interstitial O close to the a-Al2O3/(-201)-oriented β-Ga2O3 interface, 0.7 Å into the β-Ga2O3 from interface 1, bonded to 3 Ga at charge +1, bonded to 3 Ga at charge -2; HISS (remark: one site in one model; the defect moves or rebonds away from this site; not converged with the cell's size; its depth differs with its charge; the same calculation in HSE06 missed its lab check); Fermi-level position of the 0/-2 charge-state crossover above the β-Ga2O3 VBM 4.14 eV